1. As1 In1, substitutional Zr on the In site, defect charge of +1: r2SCAN (remark: the host's gap nearly or wholly closes in this functional) on-site force constant of Zr (in any direction) 11.8 eV/Å²
2. Al1 N1, substitutional Zr on the Al site, defect charge of +1: r2SCAN on-site force constant of Zr (softest direction) 25.3 eV/Å², on-site force constant of Zr (intermediate direction) 32.3 eV/Å², on-site force constant of Zr (stiffest direction) 32.3 eV/Å²
3. Ga1 P1, substitutional Zr on the Ga site, defect charge of +1: r2SCAN on-site force constant of Zr (in any direction) 14.2 eV/Å²